Relaxed structures from a DFT study of interstitial C at the C core of the 90° Shockley partial in SiC (F-43m)

They can include metastable forms and reference structures, such as a clean host or a free molecule. Learned potentials proposed many of the starting structures, and made any amorphous part.

The defect in the dipole's cell (C289Si288), relaxed in r2SCAN with forces of up to 0.23 eV/Å left:
577
Lattice="15.0888 -15.1411 0.0158 16.9147 15.1411 -0.0209 0 0 12.3218" pbc="T T T"
C 15.711 -12.926 0.012
Si 17.459 -12.283 0.013
C 12.055 -10.416 0.01
Si 13.838 -9.778 0.01
C 8.443 -7.882 0.016
C 13.824 -7.883 0.007
Si 15.609 -7.253 0.007
C 15.645 -5.362 0.007
C 20.931 -5.376 0.005
Si 22.705 -4.784 0.018
Si 6.602 -4.695 0.012
Si 17.433 -4.732 0.004
C 22.762 -2.9 0.018
C 6.526 -2.804 0.007
C 12.191 -2.824 0.002
C 17.537 -2.842 0.004
Si 2.88 -2.195 0.012
Si 14.028 -2.197 0.004
C 2.621 -0.307 0.035
C 14.282 -0.314 0.005
Si 0.816 0.322 0.008
Si 6.052 0.363 0.018
C 16.27 2.213 0
C 27.271 2.155 0
Si 18.071 2.846 -0.003
Si 23.54 2.766 0.042
Si 29.047 2.828 -0.007
Si 12.819 2.899 0.001
C 18.149 4.736 0.002
C 23.546 4.687 0.02
C 12.865 4.764 0.004
Si 25.352 5.331 0.002
Si 14.627 5.378 0.003
Si 19.946 5.359 0.005
C 9.341 7.244 -0.004
C 14.637 7.254 0.004
C 19.965 7.256 0.003
Si 11.111 7.84 0.007
Si 16.401 7.889 -0.001
Si 21.756 7.888 0.007
C 11.096 9.694 0.021
C 16.367 9.774 -0.005
C 21.732 9.789 -0.003
Si 12.837 10.348 -0.007
Si 18.131 10.41 -0.007
C 18.037 12.299 -0.014
Si 24.54 -2.34 0.121
Si 10.907 0.502 0.14
C 25.072 -0.522 0.482
Si 8.809 0.507 1.168
C 26.589 -0.504 1.291
C 9.408 -2.733 1.45
C 13.052 -12.937 1.548
C 14.739 -10.406 1.55
C 20.031 -10.363 1.531
Si 16.507 -9.77 1.548
C 11.13 -7.889 1.547
C 16.493 -7.882 1.546
C 21.777 -7.876 1.538
Si 12.929 -7.255 1.548
Si 23.547 -7.288 1.55
Si 18.264 -7.246 1.544
C 12.965 -5.353 1.548
C 18.296 -5.364 1.545
C 7.55 -5.3 1.548
Si 9.367 -4.663 1.509
Si 14.771 -4.73 1.547
Si 20.072 -4.744 1.545
C 20.159 -2.86 1.541
C 14.875 -2.837 1.55
Si 21.938 -2.257 1.548
Si 26.986 -2.336 1.526
Si 11.334 -2.152 1.528
Si 16.691 -2.203 1.541
C 22.145 -0.366 1.477
C 16.92 -0.316 1.528
Si 18.74 0.314 1.499
Si 30.172 0.309 1.515
C 3.262 2.231 1.535
C 13.642 2.219 1.542
C 18.952 2.202 1.53
C 8.445 2.321 1.467
Si 26.269 2.721 1.542
Si 20.787 2.811 1.531
Si 4.983 2.907 1.517
Si 10.196 2.948 1.526
Si 15.418 2.851 1.542
C 15.492 4.737 1.543
C 20.843 4.712 1.542
C 26.243 4.661 1.536
C 10.218 4.797 1.538
Si 6.697 5.407 1.508
Si 11.988 5.38 1.543
Si 17.272 5.37 1.542
C 22.668 7.248 1.549
C 17.29 7.26 1.54
Si 13.749 7.872 1.544
Si 19.071 7.892 1.54
C 13.718 9.748 1.542
C 19.043 9.788 1.536
Si 15.466 10.395 1.534
Si 20.823 10.431 1.535
C 15.377 12.28 1.521
Si 17.114 12.931 1.523
C 16.889 14.822 1.521
Si 14.814 -12.296 1.552
Si 11.131 -9.807 1.551
Si 7.545 -7.234 1.559
C 23.547 -5.438 1.557
Si 25.311 -4.87 1.591
C 25.308 -3.047 1.632
C 3.829 -2.813 1.556
Si 5.612 -2.144 1.569
C 5.34 -0.256 1.615
C 11.749 -0.3 1.59
Si 3.485 0.345 1.565
Si 13.491 0.328 1.56
C 24.379 2.109 1.619
Si 22.654 5.323 1.566
C 11.99 7.241 1.552
Si 23.933 0.239 1.665
C 9.087 -0.277 2.894
Si 8.599 -2.105 3.022
C 29.273 -0.338 3.016
Si 27.377 0.25 2.976
Si 21.305 0.291 3.012
Si 7.577 2.951 3.016
C 7.579 4.806 3.043
C 15.717 -12.925 3.09
Si 17.466 -12.283 3.093
C 12.047 -10.428 3.089
C 17.397 -10.398 3.088
Si 13.832 -9.785 3.088
Si 19.152 -9.754 3.082
C 8.441 -7.892 3.096
C 13.823 -7.889 3.087
C 19.137 -7.878 3.083
Si 15.608 -7.256 3.086
Si 20.902 -7.26 3.081
Si 10.235 -7.236 3.084
C 15.646 -5.365 3.085
C 20.916 -5.394 3.086
C 10.255 -5.306 3.071
Si 22.684 -4.811 3.091
Si 12.079 -4.706 3.088
Si 17.432 -4.732 3.084
Si 6.653 -4.639 3.094
C 22.728 -2.956 3.093
C 27.854 -2.902 3.092
C 12.161 -2.807 3.097
C 17.534 -2.845 3.082
C 6.647 -2.67 3.092
Si 2.871 -2.197 3.088
Si 14.018 -2.192 3.092
Si 19.323 -2.217 3.075
C 2.628 -0.306 3.088
C 14.285 -0.308 3.113
C 19.523 -0.331 3.057
Si 0.827 0.324 3.071
Si 10.858 0.347 3.092
Si 16.089 0.324 3.087
C 11.011 2.238 3.06
C 16.278 2.212 3.08
C 21.648 2.163 3.098
C 27.232 2.151 3.064
C 5.822 2.355 3.069
Si 18.078 2.842 3.075
Si 29.027 2.81 3.062
Si 12.785 2.854 3.077
C 12.845 4.734 3.083
C 18.156 4.736 3.079
C 23.546 4.662 3.126
Si 25.35 5.317 3.086
Si 9.342 5.403 3.073
Si 14.616 5.363 3.081
Si 19.953 5.359 3.083
C 14.63 7.244 3.082
C 9.339 7.257 3.081
C 19.976 7.264 3.079
Si 11.11 7.847 3.098
Si 16.397 7.883 3.079
Si 21.772 7.902 3.084
C 11.094 9.698 3.119
C 16.363 9.77 3.074
C 21.764 9.827 3.075
Si 12.831 10.358 3.087
Si 18.127 10.407 3.072
C 18.031 12.296 3.064
Si 14.471 12.917 3.053
Si 24.497 -2.396 3.167
Si 6.015 0.504 3.216
Si 23.534 2.727 3.176
C 24.266 -0.56 3.259
Si 8.105 0.513 4.251
C 23.5 -0.53 4.439
C 13.038 -12.941 4.623
Si 14.809 -12.301 4.628
C 14.735 -10.41 4.629
C 20.031 -10.358 4.631
Si 11.146 -9.79 4.631
Si 16.505 -9.772 4.628
C 11.137 -7.879 4.624
C 16.49 -7.885 4.627
C 21.781 -7.871 4.621
Si 12.933 -7.252 4.626
Si 23.549 -7.272 4.635
Si 7.543 -7.238 4.636
Si 18.261 -7.25 4.624
C 12.969 -5.355 4.623
C 18.29 -5.369 4.625
C 23.549 -5.414 4.642
C 7.549 -5.305 4.633
Si 20.064 -4.759 4.626
Si 9.363 -4.666 4.623
Si 14.773 -4.731 4.625
C 20.136 -2.876 4.625
C 3.811 -2.832 4.622
C 14.88 -2.842 4.625
C 9.4 -2.737 4.62
Si 21.912 -2.329 4.637
Si 26.984 -2.277 4.639
Si 16.69 -2.205 4.623
Si 5.577 -2.145 4.628
C 22.079 -0.386 4.563
C 26.772 -0.392 4.602
C 16.919 -0.319 4.623
Si 3.422 0.337 4.646
Si 13.426 0.339 4.649
Si 18.714 0.318 4.612
Si 30.16 0.307 4.571
C 3.255 2.231 4.622
C 13.63 2.22 4.621
C 18.936 2.205 4.621
C 8.436 2.323 4.55
Si 15.416 2.846 4.618
Si 20.762 2.821 4.628
Si 26.332 2.785 4.64
Si 4.979 2.914 4.62
Si 10.191 2.904 4.598
C 15.491 4.734 4.621
C 20.834 4.72 4.628
C 26.273 4.696 4.624
C 10.215 4.769 4.608
Si 22.645 5.331 4.646
Si 6.7 5.407 4.593
Si 11.983 5.371 4.624
Si 17.272 5.366 4.619
C 11.989 7.236 4.634
C 17.29 7.256 4.618
C 22.664 7.252 4.628
Si 13.749 7.867 4.623
Si 19.07 7.887 4.619
C 13.721 9.742 4.622
C 19.039 9.78 4.612
Si 15.467 10.396 4.612
Si 20.817 10.421 4.613
C 15.377 12.285 4.599
Si 17.116 12.932 4.6
C 16.897 14.825 4.583
Si 25.309 -4.819 4.68
C 25.298 -2.966 4.724
Si 11.291 -2.155 4.652
C 5.165 -0.282 4.682
C 11.567 -0.27 4.696
C 24.548 2.1 4.751
Si 25.045 0.216 5.118
C 7.825 -0.283 5.96
Si 8.319 -2.138 6.093
C 29.395 -0.343 6.136
Si 27.613 0.256 6.118
C 5.874 2.259 6.145
Si 7.586 2.938 6.102
C 7.579 4.795 6.127
Si 9.344 5.391 6.146
C 18.037 12.299 6.144
Si 14.487 12.904 6.146
C 15.711 -12.926 6.171
Si 17.46 -12.283 6.172
C 12.054 -10.417 6.172
C 17.396 -10.395 6.169
Si 13.837 -9.779 6.171
Si 19.149 -9.739 6.163
C 8.44 -7.887 6.177
C 13.823 -7.884 6.168
C 19.139 -7.865 6.164
Si 15.608 -7.254 6.168
Si 10.239 -7.245 6.165
Si 20.908 -7.248 6.162
C 15.643 -5.364 6.168
C 20.93 -5.374 6.167
C 10.27 -5.331 6.151
Si 22.706 -4.777 6.186
Si 6.601 -4.696 6.171
Si 12.088 -4.717 6.163
Si 17.429 -4.733 6.167
C 22.757 -2.893 6.195
C 27.863 -2.922 6.171
C 6.526 -2.804 6.166
C 12.19 -2.825 6.162
C 17.528 -2.845 6.166
Si 2.88 -2.195 6.171
Si 14.026 -2.199 6.165
Si 19.319 -2.215 6.167
C 2.622 -0.307 6.193
C 14.281 -0.316 6.166
C 19.543 -0.328 6.151
Si 0.819 0.322 6.164
Si 16.075 0.323 6.157
Si 21.355 0.284 6.154
Si 6.051 0.363 6.177
C 16.269 2.21 6.161
C 21.651 2.167 6.161
C 27.271 2.15 6.174
C 11.067 2.347 6.153
Si 23.526 2.743 6.231
Si 18.069 2.845 6.161
Si 29.047 2.828 6.157
Si 12.82 2.898 6.161
C 18.149 4.735 6.162
C 23.541 4.673 6.188
C 12.866 4.763 6.164
Si 25.347 5.322 6.166
Si 14.628 5.377 6.162
Si 19.945 5.358 6.167
C 9.341 7.247 6.154
C 14.638 7.254 6.163
C 19.965 7.255 6.162
Si 11.107 7.854 6.175
Si 16.402 7.888 6.158
Si 21.756 7.886 6.165
C 11.089 9.717 6.199
C 16.368 9.774 6.153
C 21.732 9.788 6.156
Si 12.836 10.353 6.163
Si 18.131 10.41 6.151
Si 24.524 -2.26 6.293
Si 10.908 0.501 6.299
C 25.174 -0.474 6.896
Si 8.809 0.507 7.328
C 26.659 -0.493 7.54
C 9.408 -2.733 7.61
C 8.445 2.321 7.627
C 13.06 -12.936 7.709
Si 14.819 -12.294 7.712
C 14.741 -10.405 7.71
C 20.032 -10.364 7.691
Si 11.131 -9.805 7.714
Si 16.508 -9.769 7.709
C 11.13 -7.888 7.708
C 16.492 -7.883 7.707
C 21.778 -7.877 7.698
Si 12.929 -7.255 7.709
Si 23.549 -7.289 7.709
Si 7.544 -7.232 7.719
Si 18.263 -7.248 7.706
C 12.964 -5.353 7.709
C 18.292 -5.366 7.706
C 23.547 -5.441 7.717
C 7.55 -5.299 7.708
Si 9.366 -4.662 7.669
Si 14.769 -4.73 7.709
Si 20.067 -4.75 7.707
C 20.145 -2.864 7.704
C 3.829 -2.813 7.715
C 14.871 -2.838 7.712
Si 21.921 -2.27 7.72
Si 26.983 -2.339 7.723
Si 11.333 -2.153 7.688
Si 16.684 -2.203 7.707
Si 5.613 -2.143 7.729
C 22.162 -0.378 7.665
C 16.899 -0.316 7.704
Si 3.485 0.345 7.725
Si 13.489 0.327 7.722
Si 18.704 0.319 7.691
Si 30.201 0.311 7.679
C 3.262 2.231 7.694
C 13.641 2.218 7.702
C 18.94 2.206 7.702
Si 26.271 2.725 7.718
Si 20.774 2.821 7.711
Si 4.983 2.907 7.678
Si 10.197 2.948 7.685
Si 15.417 2.85 7.704
C 15.493 4.736 7.702
C 20.837 4.72 7.71
C 26.242 4.664 7.701
C 10.218 4.797 7.697
Si 22.649 5.329 7.727
Si 6.697 5.406 7.668
Si 11.989 5.38 7.702
Si 17.271 5.37 7.702
C 11.992 7.242 7.711
C 17.291 7.26 7.7
C 22.666 7.252 7.709
Si 13.751 7.87 7.704
Si 19.071 7.893 7.7
C 13.723 9.744 7.704
C 19.044 9.788 7.695
Si 15.47 10.393 7.695
Si 20.823 10.431 7.694
C 15.386 12.277 7.684
Si 17.121 12.93 7.684
C 16.907 14.821 7.682
Si 25.297 -4.826 7.772
C 25.268 -2.984 7.847
C 5.34 -0.256 7.774
C 11.748 -0.301 7.751
C 24.373 2.114 7.821
Si 23.92 0.24 8.053
C 9.086 -0.276 9.054
Si 27.455 0.264 9.13
C 17.397 -10.4 9.248
Si 13.837 -9.781 9.249
Si 19.151 -9.758 9.242
C 13.825 -7.886 9.248
C 19.133 -7.885 9.244
Si 15.609 -7.255 9.247
Si 20.897 -7.271 9.241
Si 10.236 -7.231 9.245
C 15.645 -5.365 9.247
C 20.905 -5.413 9.246
C 10.256 -5.303 9.232
Si 12.079 -4.705 9.249
Si 17.431 -4.733 9.246
C 22.677 -3.018 9.249
C 17.531 -2.846 9.245
Si 2.874 -2.197 9.25
Si 19.32 -2.22 9.243
Si 8.599 -2.104 9.183
C 2.632 -0.306 9.25
C 19.532 -0.33 9.226
C 29.315 -0.337 9.178
Si 0.834 0.324 9.235
Si 21.333 0.273 9.196
C 11.01 2.237 9.221
C 16.272 2.214 9.244
C 27.255 2.164 9.227
C 5.821 2.354 9.23
Si 18.071 2.849 9.242
Si 29.04 2.822 9.223
Si 12.785 2.853 9.237
Si 7.576 2.95 9.176
C 12.845 4.732 9.241
C 18.152 4.741 9.242
C 7.579 4.805 9.203
Si 25.351 5.329 9.247
Si 9.342 5.401 9.233
Si 14.617 5.361 9.242
Si 19.949 5.367 9.247
C 14.632 7.241 9.242
C 9.34 7.254 9.24
C 19.975 7.27 9.242
Si 16.398 7.882 9.24
Si 21.77 7.908 9.245
C 16.367 9.769 9.235
C 21.764 9.83 9.235
Si 12.838 10.35 9.249
Si 18.129 10.407 9.233
C 18.035 12.295 9.225
Si 14.482 12.913 9.216
C 15.719 -12.925 9.251
Si 17.467 -12.284 9.254
C 12.054 -10.42 9.25
C 8.441 -7.884 9.257
Si 22.673 -4.844 9.25
Si 6.653 -4.637 9.254
C 27.87 -2.917 9.258
C 12.159 -2.806 9.259
C 6.647 -2.669 9.253
Si 14.016 -2.192 9.255
C 14.277 -0.308 9.279
Si 10.857 0.347 9.253
Si 16.077 0.326 9.257
C 21.647 2.163 9.263
Si 23.527 2.765 9.345
C 23.541 4.687 9.289
Si 11.111 7.846 9.254
C 11.099 9.697 9.273
Si 24.364 -2.35 9.401
Si 6.014 0.503 9.377
C 23.839 -0.515 9.881
Si 8.104 0.512 10.413
C 22.301 -0.499 10.576
C 26.769 -0.383 10.686
Si 30.172 0.308 10.736
C 8.435 2.323 10.711
C 16.903 14.824 10.749
C 13.045 -12.938 10.785
Si 14.813 -12.3 10.79
C 14.737 -10.408 10.79
C 20.03 -10.361 10.792
Si 11.151 -9.781 10.79
Si 16.505 -9.773 10.789
C 11.141 -7.873 10.784
C 16.49 -7.885 10.788
C 21.779 -7.877 10.782
Si 18.26 -7.252 10.784
Si 23.549 -7.282 10.796
Si 7.543 -7.232 10.798
Si 12.936 -7.248 10.787
C 12.971 -5.352 10.784
C 18.288 -5.373 10.786
C 23.549 -5.428 10.801
C 7.549 -5.301 10.794
Si 20.062 -4.763 10.784
Si 25.311 -4.834 10.825
Si 9.364 -4.664 10.785
Si 14.774 -4.729 10.786
C 20.136 -2.888 10.784
C 3.812 -2.831 10.785
C 14.881 -2.841 10.787
C 9.4 -2.735 10.781
Si 21.91 -2.327 10.772
Si 26.976 -2.278 10.775
Si 11.29 -2.154 10.814
Si 16.693 -2.203 10.785
Si 5.578 -2.144 10.79
C 5.166 -0.282 10.844
C 16.923 -0.316 10.785
Si 3.423 0.336 10.81
Si 13.422 0.34 10.813
Si 18.723 0.32 10.768
C 3.255 2.23 10.785
C 13.628 2.221 10.784
C 18.937 2.21 10.781
Si 15.413 2.849 10.782
Si 20.764 2.827 10.784
Si 26.345 2.808 10.793
Si 4.978 2.912 10.782
Si 10.191 2.902 10.759
C 15.489 4.736 10.783
C 20.833 4.727 10.789
C 26.281 4.712 10.781
C 10.214 4.768 10.769
Si 22.642 5.347 10.807
Si 6.699 5.403 10.755
Si 11.984 5.366 10.783
Si 17.27 5.369 10.782
C 11.991 7.229 10.789
C 17.289 7.258 10.781
C 22.662 7.263 10.79
Si 13.751 7.862 10.783
Si 19.069 7.89 10.782
C 13.726 9.734 10.781
C 19.039 9.782 10.775
Si 15.47 10.394 10.773
Si 20.817 10.422 10.775
C 15.385 12.283 10.76
Si 17.122 12.932 10.763
C 25.292 -2.984 10.865
C 11.564 -0.269 10.858
C 24.562 2.142 10.886
Si 25.019 0.251 11.057
C 7.825 -0.283 12.122
Si 21.482 0.267 12.205
Si 27.575 0.258 12.234
C 17.396 -10.395 12.33
Si 19.148 -9.739 12.324
C 19.138 -7.866 12.325
Si 20.908 -7.25 12.322
Si 10.241 -7.241 12.326
C 10.271 -5.329 12.312
Si 12.089 -4.716 12.324
C 27.865 -2.923 12.309
Si 19.336 -2.217 12.316
Si 8.319 -2.138 12.255
C 19.61 -0.333 12.264
C 29.371 -0.341 12.287
Si 16.079 0.325 12.316
C 21.68 2.165 12.295
C 5.873 2.258 12.306
C 11.066 2.347 12.315
Si 7.586 2.937 12.264
C 7.578 4.793 12.289
Si 9.343 5.388 12.308
Si 14.485 12.906 12.297
